Calculated properties

| Formula | Space group | System | Method | Result |
|---|---|---|---|---|
| LaNi2Al5 | Immm | - | r2SCAN meta-GGA | nearest neighbours (Ni–Al) 2.27 Å; nearest neighbours (La–Ni) 3.26 Å |
| orthorhombic BNb3Si | Cmcm, orthorhombic | - | r2SCAN meta-GGA | mean interband ε2 from 800 to 2500 nm 40 |
| Sc2NiPt9 | P4/mmm | - | r2SCAN meta-GGA | field gradient Vzz (Sc) -0.19 ×10²¹ V/m²; field gradient's asymmetry (Sc) 0.04; quadrupole coupling size (Sc) 1.03 MHz; highest NQR line (Sc) 0.221 MHz; field gradient Vzz (Ni) 2.37 ×10²¹ V/m²; field gradient's asymmetry (Ni) 0.19 |
| orthorhombic O4Sc4Se3 | Amm2, orthorhombic | - | r2SCAN meta-GGA | volume 15.3 Å³ per atom |
| orthorhombic MnSbSn2Te5 | Cmc21, orthorhombic | Sn-119 Mossbauer data | r2SCAN+rVV10 | mean isomer shift against CaSnO3 or SnO2 3.36 mm/s |
| orthorhombic Ag2BiS4Sb | Imma, orthorhombic | - | r2SCAN shifted to the HSE06 gap | refractive index at long wavelengths 3.89; electronic permittivity 15.2; refractive index at 589 nm 4.95; birefringence at long wavelengths 0.058; birefringence at 589 nm 0.356; onset of direct absorption at 1 per μm 1.88 eV |
| tetragonal GaLaPt2Si | P4/nmm, tetragonal | - | r2SCAN meta-GGA | permittivity at 633 nm (ε1) -2.9; permittivity at 633 nm (ε2) 13 |
| monoclinic BiLa6S2Se3 | C2/m, monoclinic | - | r2SCAN+rVV10 | absorption of a small sphere in water (400 to 700 nm) 20 μm²/μm³; absorption of a small sphere in water (700 to 1350 nm) 23 μm²/μm³ |
| Li7O2Cl3 | I4/mmm | - | r2SCAN meta-GGA | electron effective mass 0.58 electron masses |
| YTiMnSi2 | I-4m2 | - | r2SCAN meta-GGA | nearest neighbours (Si–Si) 2.39 Å; nearest neighbours (Mn–Si) 2.53 Å; nearest neighbours (Ti–Si) 2.53 Å; nearest neighbours (Y–Si) 3.06 Å |
| tetragonal Ga4La2Pd3Sc | P-4m2, tetragonal | - | r2SCAN meta-GGA | bulk modulus 94 GPa |
| Sc3Pd2In | P4/mmm | - | r2SCAN meta-GGA | volume 19.4 Å³ per atom |